Q: What does DFT-r2SCAN give for Ir2MnSn (Cmmm)?
A: The shear elastic modulus is 92 GPa and the Young's modulus E is 240 GPa.

Q: What does DFT-r2SCAN give for LiBa3RuNb4O15 (P-1)?
A: The shear elastic modulus is 69 GPa and the Young's modulus E is 172 GPa.

Task: estimate the r²SCAN+U result for Li5Mn7O16 (R3).
Answer: shear elastic modulus 69 GPa and Young's modulus E 175 GPa

Task: estimate the DFT-r2SCAN result for Mg2PN3 (Cmc21).
Answer: shear elastic modulus 94 GPa and Young's modulus E 237 GPa

Task: estimate the DFT-r2SCAN result for Mn3GaN (Pm-3m).
Answer: shear elastic modulus 68 GPa and Young's modulus E 168 GPa

Task: estimate the DFT-PBEsol result for LaCuAl3 (I4mm).
Answer: shear elastic modulus 56 GPa and Young's modulus E 139 GPa

Task: estimate the DFT-r2SCAN result for ScIr2 (Cmmm).
Answer: shear elastic modulus 82 GPa and Young's modulus E 219 GPa

Task: estimate the DFT-r2SCAN result for YMn2ScO6 (P31m).
Answer: shear elastic modulus 78 GPa and Young's modulus E 205 GPa

Q: What does r²SCAN+rVV10 give for CsLaSn4S10 (P-1)?
A: The shear elastic modulus is 17 GPa and the Young's modulus E is 44 GPa.

Q: What does r²SCAN+rVV10 give for β-B2O3 (Cmc21)?
A: The shear elastic modulus is 171 GPa and the Young's modulus E is 387 GPa.
In the lab, B2O3 (amorphous) shows a Young's modulus of 17 GPa. In the lab, B2O3 (amorphous, glass) shows a shear modulus of 6.55 GPa (298 K).

Task: estimate the DFT-r2SCAN result for Nb3N (P21/m).
Answer: shear elastic modulus 45.7 GPa and Young's modulus E 128 GPa

Q: What does DFT-r2SCAN give for RaZrF6 (Fm-3m)?
A: The shear elastic modulus is 13 GPa and the Young's modulus E is 35 GPa.

Q: What does DFT-PBEsol give for Fe3Ge (Pm-3m)?
A: The shear elastic modulus is 74 GPa and the Young's modulus E is 198 GPa.

Task: estimate the DFT-r2SCAN result for LaYO3 (Cm).
Answer: shear elastic modulus 55 GPa and Young's modulus E 147 GPa

Q: What does r²SCAN+U give for ScTiOsO6 (P1)?
A: The shear elastic modulus is 75 GPa and the Young's modulus E is 189 GPa.

Q: What does DFT-r2SCAN give for Bi2Ir2O7 (Fd-3m)?
A: The shear elastic modulus is 89 GPa and the Young's modulus E is 234 GPa.